{"formula": "Al2AsP", "sg": "R3m", "case": "neutral As vacancy (V_As), 28-atom supercell under +1.2% (0001) biaxial strain ({111} of the parent cubic lattice), pure-element chemical potentials", "xc": "r²SCAN+rVV10", "remark": "doubtful: it includes the strain energy of another functional's geometry", "formation energy E_f [eV]": 4.78}
{"formula": "cotunnite (lead chloride)", "case": "neutral Pb vacancy (V_Pb), Cl-rich environment, 24 atoms per supercell", "xc": "PET-OMat-S (machine-learned potential)", "formation energy E_f [eV]": 0.03}
{"formula": "HgTe5Zn4", "sg": "Cm", "case": "neutral Hg-on-Zn antisite (Hg_Zn) (site 1 of 4), 30-atom cell, chemical potentials of the pure elements", "xc": "MACE-MPA-0 (machine-learned potential)", "formation energy E_f [eV]": 0.68}
{"formula": "willemite-II silicon nitride", "sg": "I-43d", "case": "neutral N vacancy (V_N), Si-rich environment, 28 atoms per supercell", "xc": "LDA", "remark": "doubtful: it includes the strain energy of another functional's geometry", "formation energy E_f [eV]": 3.51}
{"formula": "Cd3HgSe4", "sg": "R3m", "case": "neutral Se vacancy (site 1 of 4), 32-atom cell, from the pure elements", "xc": "PBEsol", "formation energy E_f [eV]": 2.76}
{"formula": "MoS2Te2W", "sg": "P3m1", "case": "neutral Te vacancy (V_Te) (next to 3 Mo), 24-atom cell, chemical potentials of the pure elements", "xc": "PBE+D3(BJ)", "formation energy E_f [eV]": 2.36}
{"formula": "vacancy-ordered double perovskite rubidium hexachloroplatinate", "case": "neutral Cl vacancy (V_Cl), 36-atom cell, chemical potentials of the pure elements", "xc": "SevenNet-0 (machine-learned potential)", "formation energy E_f [eV]": 0.91}
{"formula": "In4Se3S", "sg": "P3m1", "case": "neutral Se interstitial, 32-atom cell, from the pure elements", "xc": "MACE-MPA-0+D3(BJ) (machine-learned potential)", "formation energy E_f [eV]": 1.56}
{"formula": "Al2GaIn3N6", "sg": "P3m1", "case": "neutral N vacancy (V_N) (site 2 of 6), 36-atom cell, chemical potentials of the pure elements", "xc": "PBEsol", "formation energy E_f [eV]": 3.67}
{"formula": "NbW2GeSi5", "sg": "Cm", "case": "neutral Si vacancy (site 5 of 5), 27-atom cell, from the pure elements", "xc": "PBEsol", "formation energy E_f [eV]": 3.23}
{"formula": "Al3InO8Zn2", "sg": "P1", "case": "neutral Al vacancy (V_Al) (site 1 of 3), 28-atom cell, chemical potentials of the pure elements", "xc": "r2SCAN", "remark": "doubtful: it includes the strain energy of another functional's geometry", "formation energy E_f [eV]": 12.01}
{"formula": "C3N6Na5", "sg": "Im-3m", "case": "neutral Na vacancy (V_Na) (site 2 of 2), 28-atom cell, chemical potentials of the pure elements", "xc": "r2SCAN", "remark": "doubtful: it includes the strain energy of another functional's geometry", "formation energy E_f [eV]": 3.80}
{"formula": "Mg3S5Zn2", "sg": "I4/mmm", "case": "neutral S vacancy (V_S) (next to 4 Mg and 2 Zn), 50-atom cell, chemical potentials of the pure elements", "xc": "r2SCAN", "formation energy E_f [eV]": 3.61}
{"formula": "CHf2N", "sg": "R-3m", "case": "neutral C-on-N antisite (C_N), 28-atom cell, chemical potentials of the pure elements", "xc": "PBEsol", "formation energy E_f [eV]": 1.91}
{"formula": "In2SeTe", "sg": "P4/mmm", "case": "neutral interstitial Se (Se_i), 32-atom cell, chemical potentials of the pure elements", "xc": "PBEsol", "remark": "doubtful: it includes the strain energy of another functional's geometry", "formation energy E_f [eV]": 0.41}
{"formula": "boron nitride (BN)", "sg": "Fmm2", "case": "neutral B vacancy (V_B), B-rich environment, 24 atoms per supercell", "xc": "PBE", "remark": "doubtful: it includes the strain energy of another functional's geometry", "formation energy E_f [eV]": 9.85}
{"formula": "AlN4Ti3", "sg": "P-43m", "case": "neutral Al vacancy (V_Al), 32-atom cell, chemical potentials of the pure elements", "xc": "r2SCAN", "formation energy E_f [eV]": 1.96}
{"formula": "hexagonal zinc sulfide", "case": "neutral S vacancy (V_S), Zn-rich chemical potentials, 36 atoms per supercell, biaxial ε_∥ = -0.5% in (0001)", "xc": "PET-OMat-S (machine-learned potential)", "formation energy E_f [eV]": 1.93}
{"formula": "In3GaN3As", "sg": "P3m1", "case": "neutral N vacancy (next to 3 Ga and 1 In), 32-atom cell, from the pure elements", "xc": "PBEsol", "formation energy E_f [eV]": 1.60}
{"formula": "HZO (HfZrO4)", "sg": "Pc", "case": "neutral Zr vacancy (V_Zr), 24-atom cell, chemical potentials of the pure elements", "xc": "vdW-DF-C09", "remark": "doubtful: it includes the strain energy of another functional's geometry", "formation energy E_f [eV]": 16.44}
{"formula": "Ga2In2S3Se", "sg": "P3m1", "case": "neutral S-on-Se antisite (S_Se), 32-atom supercell at +1.5% equibiaxial strain parallel to (0001), pure elements as reservoirs", "xc": "vdW-DF-cx", "remark": "doubtful: it includes the strain energy of another functional's geometry", "formation energy E_f [eV]": -0.35}
{"formula": "SeTe2Zn3", "sg": "P3m1", "case": "neutral O interstitial defect (O_i), 36-atom cell, chemical potentials of the pure elements", "xc": "PBEsol", "formation energy E_f [eV]": -0.36}
{"formula": "BiO6Sc3", "sg": "R3", "case": "neutral Sc vacancy (V_Sc) (site 1 of 3), 40-atom cell, chemical potentials of the pure elements", "xc": "PW91", "remark": "doubtful: it includes the strain energy of another functional's geometry", "formation energy E_f [eV]": 11.35}
{"formula": "lutetium niobate (LuNbO4)", "sg": "P2/c", "case": "neutral Nb vacancy (V_Nb), 24-atom cell, chemical potentials of the pure elements", "xc": "r2SCAN", "formation energy E_f [eV]": 17.37}
{"formula": "CHfN2Ti2", "sg": "Imm2", "case": "neutral Hf vacancy (V_Hf), 30-atom cell, chemical potentials of the pure elements", "xc": "PBEsol", "formation energy E_f [eV]": 5.26}
{"formula": "In2GaAlN4", "sg": "I-4", "case": "neutral Ga-on-In antisite (site 1 of 2), 32-atom cell, from the pure elements", "xc": "PBE+D3(BJ)", "remark": "doubtful: it includes the strain energy of another functional's geometry", "formation energy E_f [eV]": -0.88}
{"formula": "HfO6Pb2Ti", "sg": "Pmm2", "case": "neutral interstitial Pb (Pb_i), 30-atom cell, chemical potentials of the pure elements", "xc": "PBE", "remark": "doubtful: it includes the strain energy of another functional's geometry", "formation energy E_f [eV]": 8.17}
{"formula": "IrO4Ti", "sg": "Pmmm", "case": "neutral Ti vacancy (V_Ti) (site 1 of 2), 24-atom cell, chemical potentials of the pure elements", "xc": "PBE", "formation energy E_f [eV]": 10.81}
{"formula": "GST124 (GeSb2Te4)", "case": "neutral Ge vacancy (V_Ge) in a sheet, 28-atom cell, chemical potentials of the pure elements", "xc": "PET-OMat-S (machine-learned potential)", "formation energy E_f [eV]": 1.14}
{"formula": "NiAs-type platinum monobismuthide", "case": "neutral Pt-on-Bi antisite (Pt_Bi), Pt-rich environment, 32 atoms per supercell", "xc": "LDA", "formation energy E_f [eV]": 0.89}
{"formula": "MoSi4W", "sg": "Cmme", "case": "neutral Si vacancy (V_Si) (next to 1 Mo, 5 Si and 4 W), 36-atom cell, chemical potentials of the pure elements", "xc": "PBEsol", "formation energy E_f [eV]": 3.15}
{"formula": "In6AlAs7", "sg": "I-4m2", "case": "neutral As-on-In antisite (site 2 of 3), 28-atom cell, from the pure elements", "xc": "PBEsol", "formation energy E_f [eV]": 1.68}